First-principles data

* P63/mmc Hf(0001) on P-4m2 Ga2AsP(112) [zincblende (110)]: r²SCAN+rVV10 shortest distance across 2.59 Å, interface dipole 0.282 eV
* LaPd<sub>3</sub>(110)/BaTe<sub>2</sub>(101) junction: r²SCAN+rVV10 shortest distance across 2.62 Å, interface dipole -0.110 eV
* Ag(110)/CuAlSe<sub>2</sub>(110) junction, coincidence cell 3: r²SCAN+rVV10 shortest distance across 2.58 Å, interface dipole -0.608 eV
* RuAl(110)/Sc<sub>2</sub>O<sub>3</sub>(110) junction: r²SCAN+rVV10 shortest distance across 1.89 Å, interface dipole 1.80 eV